First-principles data

[r²SCAN+rVV10] wurtzite-structure GaN with 33.3% of its cation sites occupied by Gd, (0001) film at -3% biaxial strain, one quasi-random Ga32Gd16N48 cell, uniform polarization reversal through the layered hexagonal structure: half the switched polarization along c = 122.5 μC/cm2, average anion displacement relative to the cations = 1.386 angstrom, Z* of an anion averaged over its travel = -2.88 e
[DFT-r2SCAN] AlN (wurtzite), Y content 8.33% of all cation sites, adjacent basal planes filled in turn by Y, stress-free, Al44Y4N48 cell, uniform polarization reversal through the layered hexagonal structure: half the switched polarization along c = 128.9 μC/cm2
[DFT-PBEsol] wurtzite BeO with Mg on 16.7% of the cation sites, stress-free, one quasi-random Be40Mg8O48 cell, uniform polarization reversal through the layered hexagonal structure: half the switched polarization along c = 111.1 μC/cm2